With SOGGA11-X, we obtain for the neutral point defect Si(Zn) in monoclinic Zn2GeSi2O8 (space group C2/m) (periodic cell with 39 atoms) a calculated occupied-unoccupied gap of 4.022 eV.

With DFT-HSE06, we obtain for the point defect O(N) in tetragonal Ga4NAs2Sb (space group I-4) (substituted fraction x = 1/4) a calculated occupied-unoccupied gap of 0.000 eV.